Calculated properties

crystal, symmetry, case, theory, remark, computed band gap E_g [eV]
InGaSSe, C2/m, -, HSE, -, 1.81
Fr2NbSeCl5, "I4mm, No. 107", -, LDA+SOC, -, 1.44
AlAg, "Pmmn, No. 59", -, r²SCAN, -, 0.00
TiPt3In2, "P4/mmm, No. 123", in the TiRh3In2 lattice, HSE12s, -, 0.00
CaLaNi2Si4, "Amm2, No. 38", pressure: 6 GPa, HSE, -, 0.00
Pb4ZnSe2Te3, R3m, on the lattice of Pb4CdSe2Te3, HISS, -, 1.16
In7AlP8, "R3m, No. 160", in the In7AlAs8 lattice, r²SCAN, -, 0.63
Si2Se3O, "C2, No. 5", -, GW (G0W0@r²SCAN), -, 4.15
ZrSi3CGe3, "R3m, No. 160", -, HSE, doubtful, 0.32
MoCu, "P4/mmm, No. 123", in the MoIr lattice, GGA-PBEsol, -, 0.00
TiGeO4, I-4m2, -1% biaxial strain in the (001) plane, HSE, -, 4.18
Sc2GeSnO6, "R3, No. 146", -, HSE, -, 3.24